compound	space group	case	theory	remark	surface formation energy [J m-2]	observed
IrCu3Al5	Imm2	(010) surface, 13.0 Å film	GGA-PBEsol	-	1.21	-
PdTiSi2	Pmn2_1	(0 1 0) facet, 11.8 Å thin film	MACE-MPA-0 (machine-learned potential)	-	0.86	-
PtSeTe	P3m1	(11-20) facet, 7.8 Å thin film	GGA-PBEsol	-	1.00	-
Al2CuAg2	Immm	(0 1 0) facet, 7.8 Å thin film	r²SCAN	doubtful: it includes the strain energy of another functional's geometry	1.21	-
ordered GeS0.25Se0.25Te0.5	Cm	(0 1 0) facet, 8.0 Å thin film	GGA-PBEsol	-	0.29	-
In2Ni3Sb2	Cm	(0 1 0) facet, 10.2 Å thin film	r²SCAN	doubtful: it includes the strain energy of another functional's geometry	1.07	-
SnPbS2	R-3m	(10-10) facet, 5.9 Å thin film	GGA-PBEsol	-	0.40	-
wurtzite zinc monoxide	-	(11-20) facet, 8.2 Å thin film	GGA-PBE	-	0.89	-
SnIn	C2/m	(0 1 0) facet, 8.2 Å thin film	optB88-vdW	doubtful: it includes the strain energy of another functional's geometry	0.44	-
Pb2Al2La	P-3m1	(10-11) facet, 3.6 Å thin film	LDA	-	0.79	-
WNb2CN2	P3m1	(11-20) facet, 4.4 Å thin film	GGA-PBE	-	3.04	-
Ru2TaScSi2	Pmn2_1	(1 0 0) facet, 8.0 Å thin film	GGA-PBE	-	2.37	-
AlN (aluminium nitride)	F-43m	(1 1 0) facet, 7.8 Å thin film	SevenNet-l3i5 (machine-learned potential)	-	2.24	-
omega-phase titanium	-	(10-10) facet, 6.6 Å thin film	WC	doubtful: it includes the strain energy of another functional's geometry	2.62	Ti (phase not stated): mean surface energy = 1.69 J/m² (at melting point)
Al2NP	R-3m	(11-20) surface, 4.7 Å film	GGA-PBEsol	-	1.21	-
ordered Ge0.5SiSn0.5C	P3m1	(11-20) facet, 3.5 Å thin film	GGA-PBEsol	-	0.91	-